First-principles data

Compound, Space group, Case, Functional, Remark, Result
orthorhombic GeSi₆Sn, "Pmm2, orthorhombic", -, DFT-LDA, without LO-TO splitting, highest phonon wavenumber at q = 0 (without LO–TO splitting) 479 cm⁻¹
Sc6AlN7, Immm, -0.8% biaxial strain in the (001) plane, r²SCAN, -, lowest optical phonon frequency at Γ (imaginary shown as negative) 33.50 cm⁻¹